Calculated properties

r2SCAN gives YSc2N3 in I4/mmm (+1.6% biaxial strain in the (001) plane) a theoretical smallest direct gap of 0.755 eV.